## Zr3Pd4Bi4 [I-42m]
DFT (PBEsol) results
hole conductivity effective mass (directional harmonic mean): 0.556 m_e
GH: 39.12 GPa
Young's modulus (Voigt–Reuss–Hill average): 104.2 GPa
second-order elastic constant C11: 146.6 GPa
second-order elastic constant C12: 83.12 GPa
second-order elastic constant C13: 80.52 GPa

## Ba2FeSbO6 [Fm-3m]
SCAN results
remark: not the ground state; doubtful
hole conductivity effective mass (directional harmonic mean): 0.664 m_e

## KBa2TaO5 [Immm]
HLE16 results
remark: doubtful
hole conductivity effective mass (directional harmonic mean): 4.868 m_e

## MgCdZnSe2S [C2]
optB88-vdW results
hole conductivity effective mass (directional harmonic mean): 0.349 m_e

## Ba2TaVN6 [Amm2]
hybrid DFT (HSE06) results
hole conductivity effective mass (directional harmonic mean): 0.596 m_e
highest Γ-point phonon frequency of the simulation cell: 1232 1/cm

## SnSi5C6 [P3m1]
DFT (r2SCAN) results
hole conductivity effective mass (directional harmonic mean): 0.607 m_e

## RbKAu2C4 [P-4m2]
DFT-LDA results
remark: doubtful
hole conductivity effective mass (directional harmonic mean): 0.649 m_e

## SrSnTeO6 [P312]
DFT (PBEsol) results
hole conductivity effective mass (directional harmonic mean): 4.044 m_e
GH: 45.30 GPa
Young's modulus (Voigt–Reuss–Hill average): 117.2 GPa
second-order elastic constant C11: 214.4 GPa
second-order elastic constant C12: 103.8 GPa